According to ωB97X-D3(BJ), gaseous Ti(SiMe3)(OMe)3⁺ (doublet, rearranged, cation of: trimethoxo(trimethylsilyl)titanium) has a r(Ti-Si) of 3.020 Å and a smallest Ti–O separation of 1.769 Å.